a-In-Zn-O (cation ratio In:Zn = 1:5), Zn atom (bonded to 4 O; 3.28 Å from the defect) at an O vacancy holding one H (charge -1; as H on metal; the missing O was bonded to 4 Zn; nearest metals Zn at 1.8 Å, Zn at 1.9 Å, Zn at 2.1 Å, Zn at 2.7 Å and Zn at 3.1 Å)
functional: r²SCAN
remark: not checked against measurements; a learned potential made the glass; it may ionize in a larger cell; metals trap two of the electrons, and in HSE06 such forms are almost never as stable as charge +1; without the cell's charged background, about 0.2 eV higher per unit of positive charge; with the core hole its sign may differ
initial-state ΔBE(Zn 1s) vs. the Zn mean in the defect-free film: -0.16 eV
initial-state Zn 1s core-level binding energy shift relative to the same atom in the defect-free structure: 0.08 eV

InGaZnO4 in a low-density amorphous state at 5.24 g/cm³, Zn atom (bonded to 4 O; 3.68 Å from the defect) at an O vacancy (charge 0; the missing O was bonded to 1 In, 2 Ga and 1 Zn; nearest metals Zn at 1.7 Å, Ga at 1.8 Å, Ga at 1.9 Å, In at 2.5 Å and Zn at 3.7 Å)
functional: r²SCAN
remark: not checked against measurements; a learned potential made the glass; with the core hole its sign may differ
initial-state ΔBE(Zn 1s) vs. the Zn mean in the defect-free film: 0.10 eV
initial-state Zn 1s core-level binding energy shift relative to the same atom in the defect-free structure: 0.17 eV

amorphous indium gallium zinc oxide with an atomic ratio of In:Ga:Zn = 1:3:6, Zn atom (bonded to 3 O; to 4 O without the defect; 1.66 Å from the defect) at an O vacancy (charge 0; the missing O was bonded to 4 Zn; nearest metals Zn at 1.6 Å, Zn at 1.7 Å, Zn at 1.8 Å, Zn at 1.9 Å and Zn at 2.7 Å)
functional: r²SCAN
remark: not checked against measurements; a learned potential made the glass; with the core hole its sign may differ
initial-state ΔBE(Zn 1s) vs. the Zn mean in the defect-free film: 0.94 eV
initial-state Zn 1s core-level binding energy shift relative to the same atom in the defect-free structure: 0.96 eV

amorphous In-Ga-Zn oxide (In:Ga:Zn = 4:2:3), Zn atom (bonded to 4 O; 3.39 Å from the defect) at an O vacancy holding one H (charge -1; as H on metal; the missing O was bonded to 1 In, 1 Ga and 2 Zn; nearest metals Zn at 1.6 Å, In at 2.0 Å, In at 2.2 Å, Zn at 2.3 Å and Ga at 3.0 Å)
functional: r²SCAN
remark: not checked against measurements; a learned potential made the glass; it may ionize in a larger cell; metals trap two of the electrons, and in HSE06 such forms are almost never as stable as charge +1; without the cell's charged background, about 0.2 eV higher per unit of positive charge; with the core hole its sign may differ
initial-state ΔBE(Zn 1s) vs. the Zn mean in the defect-free film: 0.24 eV
initial-state Zn 1s core-level binding energy shift relative to the same atom in the defect-free structure: 0.01 eV

a-In-Zn-O (cation ratio In:Zn = 1:3), Zn atom (bonded to 4 O; 3.99 Å from the defect) (the lower in shift of 2 such) at an O vacancy holding one H (charge -1; as H on metal; the missing O was bonded to 1 In and 3 Zn; nearest metals Zn at 1.5 Å, Zn at 1.7 Å, Zn at 1.8 Å, Zn at 2.6 Å and Zn at 2.9 Å)
functional: r²SCAN
remark: not checked against measurements; a learned potential made the glass; metals trap two of the electrons, and in HSE06 such forms are almost never as stable as charge +1; without the cell's charged background, about 0.2 eV higher per unit of positive charge; with the core hole its sign may differ
initial-state ΔBE(Zn 1s) vs. the Zn mean in the defect-free film: -0.14 eV
initial-state Zn 1s core-level binding energy shift relative to the same atom in the defect-free structure: 0.09 eV

amorphous In-Ga-Zn oxide (In:Ga:Zn = 5:1:6), Zn atom (bonded to 4 O; 3.93 Å from the defect) at interstitial H (charge +1; as a hydroxyl; nearest metals Zn at 2.3 Å, In at 2.4 Å, In at 2.5 Å, Zn at 2.6 Å and In at 3.0 Å)
functional: r²SCAN
remark: not checked against measurements; a learned potential made the glass; without the cell's charged background, about 0.2 eV higher per unit of positive charge; with the core hole its sign may differ
initial-state ΔBE(Zn 1s) vs. the Zn mean in the defect-free film: 0.19 eV
initial-state Zn 1s core-level binding energy shift relative to the same atom in the defect-free structure: 0.06 eV

a-Ga-Zn-O (cation ratio Ga:Zn = 5:1), Zn atom (bonded to 5 O; 3.99 Å from the defect) at an O vacancy (charge +2; the missing O was bonded to 4 Ga; nearest metals Ga at 1.9 Å, Ga at 2.1 Å, Ga at 2.2 Å, Ga at 2.4 Å and Ga at 3.6 Å)
functional: r²SCAN
remark: not checked against measurements; a learned potential made the glass; without the cell's charged background, about 0.2 eV higher per unit of positive charge; with the core hole its sign may differ
initial-state ΔBE(Zn 1s) vs. the Zn mean in the defect-free film: 0.32 eV
initial-state Zn 1s core-level binding energy shift relative to the same atom in the defect-free structure: 0.36 eV

amorphous indium gallium zinc oxide with an atomic ratio of In:Ga:Zn = 1:1:4, Zn atom (bonded to 4 O; 3.64 Å from the defect) at an O vacancy holding one H (charge -1; as H on metal; the missing O was bonded to 1 Ga and 3 Zn; nearest metals Ga at 1.7 Å, Zn at 2.0 Å, Zn at 2.5 Å, Zn at 2.6 Å and Zn at 3.3 Å)
functional: r²SCAN
remark: not checked against measurements; a learned potential made the glass; it may ionize in a larger cell; metals trap two of the electrons, and in HSE06 such forms are almost never as stable as charge +1; includes a lasting rearrangement of the glass; without the cell's charged background, about 0.2 eV higher per unit of positive charge; with the core hole its sign may differ
initial-state ΔBE(Zn 1s) vs. the Zn mean in the defect-free film: 0.28 eV
initial-state Zn 1s core-level binding energy shift relative to the same atom in the defect-free structure: 0.13 eV

amorphous In-Ga-Zn oxide (In:Ga:Zn = 3:1:2), Zn atom (bonded to 4 O; 3.67 Å from the defect) at interstitial H (charge -1; as a hydroxyl; nearest metals In at 2.6 Å, In at 2.7 Å, In at 3.0 Å, In at 3.0 Å and In at 3.1 Å)
functional: r²SCAN
remark: not checked against measurements; a learned potential made the glass; the structure isn't a minimum in HSE06; it may ionize in a larger cell; metals trap two of the electrons, and in HSE06 such forms are almost never as stable as charge +1; includes a lasting rearrangement of the glass; without the cell's charged background, about 0.2 eV higher per unit of positive charge; with the core hole its sign may differ
initial-state ΔBE(Zn 1s) vs. the Zn mean in the defect-free film: -0.08 eV
initial-state Zn 1s core-level binding energy shift relative to the same atom in the defect-free structure: -0.10 eV

amorphous indium gallium zinc oxide with an atomic ratio of In:Ga:Zn = 1:1:2, Zn atom (bonded to 4 O; to 5 O without the defect; 3.80 Å from the defect) at an O vacancy holding one H (charge +1; as H on metal; the missing O was bonded to 1 In, 1 Ga and 2 Zn; nearest metals Zn at 1.9 Å, Ga at 1.9 Å, In at 2.2 Å, Zn at 2.4 Å and In at 3.4 Å)
functional: r²SCAN
remark: not checked against measurements; a learned potential made the glass; without the cell's charged background, about 0.2 eV higher per unit of positive charge; with the core hole its sign may differ
initial-state ΔBE(Zn 1s) vs. the Zn mean in the defect-free film: -0.06 eV
initial-state Zn 1s core-level binding energy shift relative to the same atom in the defect-free structure: 0.14 eV

amorphous In-Zn oxide (In:Zn = 1:1), Zn atom (bonded to 4 O; 4.00 Å from the defect) at an O vacancy holding one H (charge -1; as H on metal; the missing O was bonded to 4 In; nearest metals In at 1.9 Å, In at 2.1 Å, In at 2.3 Å, In at 2.6 Å and Zn at 3.1 Å)
functional: r²SCAN
remark: not checked against measurements; a learned potential made the glass; it may ionize in a larger cell; metals trap two of the electrons, and in HSE06 such forms are almost never as stable as charge +1; without the cell's charged background, about 0.2 eV higher per unit of positive charge; with the core hole its sign may differ
initial-state ΔBE(Zn 1s) vs. the Zn mean in the defect-free film: -0.40 eV
initial-state Zn 1s core-level binding energy shift relative to the same atom in the defect-free structure: 0.12 eV

a-Ga-Zn-O (cation ratio Ga:Zn = 2:1), Zn atom (bonded to 5 O; 3.13 Å from the defect) at an O vacancy (charge +2; the missing O was bonded to 3 Ga; nearest metals Ga at 2.0 Å, Ga at 2.2 Å, Ga at 2.4 Å, Zn at 3.1 Å and Ga at 3.1 Å)
functional: r²SCAN
remark: not checked against measurements; a learned potential made the glass; without the cell's charged background, about 0.2 eV higher per unit of positive charge; with the core hole its sign may differ
initial-state ΔBE(Zn 1s) vs. the Zn mean in the defect-free film: -0.28 eV
initial-state Zn 1s core-level binding energy shift relative to the same atom in the defect-free structure: -0.11 eV

a-Ga-Zn-O (cation ratio Ga:Zn = 1:1), Zn atom (bonded to 4 O; 3.82 Å from the defect) at interstitial H (charge +1; as a hydroxyl; nearest metals Ga at 2.4 Å, Ga at 2.4 Å, Ga at 2.9 Å, Ga at 3.1 Å and Ga at 3.7 Å)
functional: r²SCAN
remark: not checked against measurements; a learned potential made the glass; without the cell's charged background, about 0.2 eV higher per unit of positive charge; with the core hole its sign may differ
initial-state ΔBE(Zn 1s) vs. the Zn mean in the defect-free film: -0.71 eV
initial-state Zn 1s core-level binding energy shift relative to the same atom in the defect-free structure: 0.03 eV

amorphous indium gallium zinc oxide with an atomic ratio of In:Ga:Zn = 1:4:1, Zn atom (bonded to 4 O; 2.53 Å from the defect) at interstitial H (charge -1; as a hydroxyl; nearest metals Ga at 2.4 Å, Zn at 2.5 Å, Zn at 2.5 Å, Ga at 2.8 Å and In at 3.0 Å)
functional: r²SCAN
remark: not checked against measurements; a learned potential made the glass; it may ionize in a larger cell; metals trap two of the electrons, and in HSE06 such forms are almost never as stable as charge +1; without the cell's charged background, about 0.2 eV higher per unit of positive charge; with the core hole its sign may differ
initial-state ΔBE(Zn 1s) vs. the Zn mean in the defect-free film: 0.34 eV
initial-state Zn 1s core-level binding energy shift relative to the same atom in the defect-free structure: -0.04 eV

amorphous indium gallium zinc oxide with an atomic ratio of In:Ga:Zn = 2:1:2, Zn atom (bonded to 5 O; 3.90 Å from the defect) at an O vacancy (charge 0; the missing O was bonded to 1 In, 1 Ga and 1 Zn; nearest metals Ga at 1.6 Å, Zn at 1.6 Å, In at 2.0 Å, In at 3.5 Å and Ga at 3.6 Å)
functional: r²SCAN
remark: not checked against measurements; a learned potential made the glass; with the core hole its sign may differ
initial-state ΔBE(Zn 1s) vs. the Zn mean in the defect-free film: -0.56 eV
initial-state Zn 1s core-level binding energy shift relative to the same atom in the defect-free structure: 0.04 eV

amorphous indium gallium zinc oxide with an atomic ratio of In:Ga:Zn = 2:1:3, Zn atom (bonded to 4 O; 2.45 Å from the defect) at interstitial H (charge +1; as a hydroxyl; nearest metals Zn at 2.3 Å, In at 2.3 Å, Zn at 2.4 Å, Ga at 2.7 Å and Zn at 3.0 Å)
functional: r²SCAN
remark: not checked against measurements; a learned potential made the glass; without the cell's charged background, about 0.2 eV higher per unit of positive charge; with the core hole its sign may differ
initial-state ΔBE(Zn 1s) vs. the Zn mean in the defect-free film: 0.14 eV
initial-state Zn 1s core-level binding energy shift relative to the same atom in the defect-free structure: 0.36 eV

amorphous indium gallium zinc oxide with an atomic ratio of In:Ga:Zn = 2:2:1, Zn atom (bonded to 5 O; 3.36 Å from the defect) at interstitial H (charge -1; as H on metal; nearest metals In at 1.7 Å, Ga at 2.5 Å, Ga at 2.6 Å, Ga at 3.3 Å and Ga at 3.3 Å)
functional: r²SCAN
remark: not checked against measurements; a learned potential made the glass; the structure isn't a minimum in HSE06; usually not the lowest form at this charge; without the cell's charged background, about 0.2 eV higher per unit of positive charge; with the core hole its sign may differ
initial-state ΔBE(Zn 1s) vs. the Zn mean in the defect-free film: 0.35 eV
initial-state Zn 1s core-level binding energy shift relative to the same atom in the defect-free structure: -0.10 eV

amorphous indium gallium zinc oxide with an atomic ratio of In:Ga:Zn = 2:1:1, Zn atom (neighbours O at 1.93, 2.00 and 2.02 Å; H at 1.70 Å; nearest metal Zn at 2.72 Å; 1.7 Å from the defect) at an O vacancy holding one H (charge -1; as H on metal; the missing O was bonded to 1 In, 1 Ga and 1 Zn; nearest metals Zn at 1.9 Å, In at 2.2 Å, Ga at 2.4 Å, Ga at 3.0 Å and Ga at 3.4 Å)
functional: r²SCAN
remark: not checked against measurements; a learned potential made the glass; metals trap two of the electrons, and in HSE06 such forms are almost never as stable as charge +1; includes a lasting rearrangement of the glass; without the cell's charged background, about 0.2 eV higher per unit of positive charge; with the core hole its sign may differ
initial-state ΔBE(Zn 1s) vs. the Zn mean in the defect-free film: 0.56 eV
initial-state Zn 1s core-level binding energy shift relative to the same atom in the defect-free structure: 0.50 eV

amorphous In-Ga-Zn oxide (In:Ga:Zn = 3:2:1), Zn atom (bonded to 4 O; 3.76 Å from the defect) at an O vacancy (charge 0; the missing O was bonded to 2 In and 1 Ga; nearest metals In at 1.7 Å, In at 1.8 Å, Ga at 2.4 Å, In at 3.0 Å and Ga at 3.4 Å)
functional: r²SCAN
remark: not checked against measurements; a learned potential made the glass; with the core hole its sign may differ
initial-state ΔBE(Zn 1s) vs. the Zn mean in the defect-free film: 0.14 eV
initial-state Zn 1s core-level binding energy shift relative to the same atom in the defect-free structure: 0.09 eV

a-Ga-Zn-O (cation ratio Ga:Zn = 1:5), Zn atom (bonded to 5 O; to 4 O without the defect; 3.98 Å from the defect) at an O vacancy holding one H (charge +1; as H on metal; the missing O was bonded to 2 Ga and 1 Zn; nearest metals Ga at 1.7 Å, Zn at 1.8 Å, Ga at 3.0 Å, Zn at 3.5 Å and Zn at 3.5 Å)
functional: r²SCAN
remark: not checked against measurements; a learned potential made the glass; includes a lasting rearrangement of the glass; without the cell's charged background, about 0.2 eV higher per unit of positive charge; with the core hole its sign may differ
initial-state ΔBE(Zn 1s) vs. the Zn mean in the defect-free film: -0.21 eV
initial-state Zn 1s core-level binding energy shift relative to the same atom in the defect-free structure: -0.27 eV